Simulation summary

The etch step Cl2(g) → Cl (held as an anion, near the surface but with no covalent bond to it) + Cl (on a further Si and a further Si), with the surface's Si-Si parted (the first reaction of Cl2 near the Ge-Si back bond of (*Si)2(*SiCl)GeCl; Ge in place of the reacting Si atom) on Si(100)-(2×1) surface with every surface dimer terminated by one Cl per atom (surface unit cell of 1.18 nm²) was studied in transition-state theory on HSE06-D3(BJ)//r²SCAN+rVV10 (remark: r2SCAN+rVV10 missed its lab check on barriers; another bond may react more easily), where its log10 of the reaction rate per free site (s⁻¹) from the gas at 1 Torr and 25 °C equals -12.0, its log10 of the reaction rate per free site (s⁻¹) from the gas at 1 Torr and 250 °C equals -5.9, its log10 of the reaction rate per free site (s⁻¹) from the gas at 1 Torr and 600 °C equals -2.6, its log10(k/s⁻¹) from the adsorbed state at 25 °C equals -5.3 and its log10(k/s⁻¹) from the adsorbed state at 250 °C equals 1.8. Within transition-state theory on HSE06-D3(BJ)//r²SCAN+rVV10, the etch step (*O)3SiF + HCl(g) → (*O)2SiClF + *OH (HCl breaking the Si-O back bond) on amorphous SiO2 with 1.4 free OH per nm² (at the Si that starts bonded to F at 1.58, O at 1.63, O at 1.63 and O at 1.65 Å, whose 1.65 Å bond breaks, 1.45 nm² cell) (remark: r2SCAN+rVV10 missed its lab check on barriers; one patch of a glass that a learned potential made; one site of one small amorphous model; other bonds change too; the surface is metastable, as it has a lower form) is found to have a log10 of the reaction rate per free site in s⁻¹ from the gas phase at 1 Torr and 25 °C of -14.8, a log10 of the reaction rate per free site in s⁻¹ from the gas phase at 1 Torr and 250 °C of -7.5, a log10 of the reaction rate per free site in s⁻¹ from the gas phase at 1 Torr and 600 °C of -3.6, a log10(k/s⁻¹) for barrier crossing from the adsorbed state at 25 °C of -12.0, a log10(k/s⁻¹) for barrier crossing from the adsorbed state at 250 °C of -1.7 and a log10(k/s⁻¹) for barrier crossing from the adsorbed state at 600 °C of 3.8.